DFT results

## VCrPt4 in Pmmm, -1.5% uniaxial strain parallel to [010]
DFT-PBEsol results
DOS near EF (about ±0.2 eV): 0.773 states/eV per atom
spin polarisation of the electronic states near the Fermi level: 10.50 %
largest single-site spin moment (m_max): 1.044 μ_B
elastic strain energy: 2.330 meV atom⁻¹
uniaxial stress (tension positive): -3.465 GPa

## Mg4GaSn in P4/mmm
rVV10 results
DOS near EF (about ±0.2 eV): 0.367 states/eV per atom

## In3AlNSb3 in Amm2, +1.5% shear strain between [010] and [001]
DFT (LDA) results
DOS near EF (about ±0.2 eV): 0.245 states/eV per atom
elastic strain energy: 0.434 meV atom⁻¹
shear stress component: 0.352 GPa

## tungsten mononitride (WN) in Pnma
DFT-r2SCAN results
DOS near EF (about ±0.2 eV): 0.372 states/eV per atom
Hill shear modulus: 216.4 GPa
polycrystalline Young's modulus (Hill): 543.4 GPa
ΔE relative to the WC-type structure: -103.6 meV atom⁻¹
Voigt-Reuss-Hill Poisson ratio ν_VRH: 0.255
vL (polycrystal): 6.407 km s⁻¹
experimental value: WN (phase not stated): Young's modulus = 390 GPa (single crystal)

## Ti3MoIr2 in Cmmm, +1% (001) biaxial strain, out-of-plane dimension fixed
DFT-r2SCAN results
DOS near EF (about ±0.2 eV): 0.352 states/eV per atom
elastic strain energy: 4.808 meV atom⁻¹
mean biaxial stress (tension positive): 5.105 GPa

## Ge2Si7C in R3m
r2SCAN+rVV10 results
DOS near EF (about ±0.2 eV): 0.049 states/eV per atom

## TiNb5 in Cmmm, at 2.5 gigapascals
HSE03 results
DOS near EF (about ±0.2 eV): 1.213 states/eV per atom

## Ta2Ti3Ni in R-3m
rSCAN results
DOS near EF (about ±0.2 eV): 0.935 states/eV per atom